## Zr₂O₂STe (P2₁, monoclinic)
LDA results
mean interatomic distance between zirconium and its 3 nearest neighbouring atoms: 2.105 Å